First-principles data

Y2GaS in Cmcm, temperature: 300, mass of: Ga, mass: 27.0
functional: Boltzmann equation in r2SCAN, with Ga's mass set to 27
remark: without scattering by electrons; metallic, and in good metals electrons carry most of the heat; the lattice part leaves out scattering by electrons, so may be too high
directionally averaged κ_L at 300 K from the r2SCAN phonon BTE with one element's mass altered: 11.54 W/(m K)
largest principal value of the r2SCAN BTE lattice thermal conductivity tensor at 300 K with the mass of one element artificially altered: 13.58 W/(m K)
lowest directional κ_L at 300 K (r2SCAN, phonon BTE, mass of one element altered): 8.98 W/(m K)
ratio of maximum to minimum directional lattice thermal conductivity at 300 K from the Boltzmann transport equation with r2SCAN and an altered atomic mass for one element: 1.51
isotopically pure average lattice thermal conductivity at 300 K (r2SCAN, BTE, one element's mass changed): 11.57 W/(m K)
lattice thermal conductivity along the a axis at 300 K from the Boltzmann transport equation in r2SCAN with the atomic mass of one element changed: 12.05 W/(m K)

Y₅GaTe₅ in C2/m, No. 12
functional: r2SCAN meta-GGA
remark: without scattering by electrons; metallic, and in good metals electrons carry most of the heat; the lattice part leaves out scattering by electrons, so may be too high
κ_ph,a (300 K, r2SCAN BTE): 3.95 W/(m K)
κ_ph(300 K) parallel to b from the Peierls–Boltzmann equation at the r²SCAN level: 7.72 W/(m K)
κ_L along c at 300 K (r2SCAN-BTE): 4.27 W/(m K)
κ_L (avg., isotopically pure, 300 K, r2SCAN-BTE): 5.40 W/(m K)
LTC in the direction of easiest heat flow at 300 K from the phonon Boltzmann equation at the r2SCAN level: 7.72 W/(m K)

Ti₂TaCo in P4/mmm, No. 123
functional: r2SCAN+rVV10, from the Fermi surface
average unscreened plasma frequency: 4.22 eV

MgZrBi in P4/nmm, No. 129
functional: r2SCAN+rVV10
rigidity modulus: 23 GPa
modulus of elasticity: 64 GPa

Ba₃SeO₆ in R3̄, No. 148
functional: r2SCANh
atomic volume: 15.7 Å3/atom

CaGeTe₂ in R3̄m, No. 166
functional: r2SCAN+rVV10
atomic volume: 29.4 Å3/atom

Ti₄Al₃(112̄1) surface in P6/mmm, No. 191
functional: r2SCAN meta-GGA
γ_surf: 2.06 J m⁻²

BiBO₃ in P2₁/c, No. 14
functional: r2SCAN+rVV10
rigidity modulus: 35 GPa
modulus of elasticity: 90 GPa